| Compound | System | Theory | Remark | Result |
|---|---|---|---|---|
| chlorine-terminated Si(001)-2×1 surface with one carbon atom just beneath the reaction site | reaction GeH4(g) + Cl* → H* + GeH3Cl(g) (exchange with a surface group; the two bonds swap partners) at a surface Si atom, surface cell area 2.36 nm² | transition-state theory on r2SCAN+rVV10 | not checked against measurements | lg(r/s⁻¹) per free surface site, gas → TS, 1 Torr, 400 °C -8.6; lg(r/s⁻¹) per free surface site, gas → TS, 1 Torr, 600 °C -5.9; lg(r/s⁻¹) per free surface site, gas → TS, 1 Torr, 800 °C -4.2; lg(r/s⁻¹) per free surface site, gas → TS, 1 Torr, 1000 °C -3.1 |
| diffusion of the Si vacancy along the coincidence interface of tetragonal MoSi2(110) with bcc Ta(110) | surface cell ratio 3:7, misorientation 24.7°, Ta strain ε1 = 1.4%, ε2 = -3.1% | PBEsol | the same calculation in r2SCAN missed its lab check; an idealized interface | migration activation energy E_a,m parallel to [-111] 0.80 eV; migration energy in the plane, orthogonal to [-111] 0.80 eV; lowest activation energy for migration along the boundary minus that in the bulk 0.21 eV; migration barrier in the easiest direction minus the bulk's, plus the segregation energy -0.35 eV |
| (2×1)-reconstructed Si(100) with each dimer capped by one OH and one H (OH groups all on the same side of the row) | (dimethylamino)trimethylsilane adsorbed, 1.18 nm² surface unit cell | transition-state theory on r2SCAN+rVV10 | not checked against measurements | Arrhenius E_a for molecular desorption at 250 °C 0.73 eV; log10 of the frequency factor for molecular desorption in s⁻¹ at 250 °C 17.9; base-10 logarithm of the rate constant for desorption of the intact molecule in s⁻¹ at 150 °C 9.2; base-10 logarithm of the rate constant for desorption of the intact molecule in s⁻¹ at 250 °C 10.9; base-10 logarithm of the rate constant for desorption of the intact molecule in s⁻¹ at 350 °C 12.0; base-10 logarithm of the rate constant for desorption of the intact molecule in s⁻¹ at 450 °C 12.8 |
| hydroxylated (0001) surface of α-quartz SiO2 (geminal silanols, 9.7 OH/nm²) | ordered monolayer of the aminosilane C16H37NSi (O-H* + R-SiMe2(NMe2) → O-SiMe2R* + HNMe2, R = dodecyl), coverage 3.25 molecules nm⁻², 2 per surface cell | rev-vdW-DF2 | - | N_gauche in the tails 0 per cell; mean molecule–substrate bond count 1 per molecule; average Si–O bond length (molecule–surface) 1.69 Å |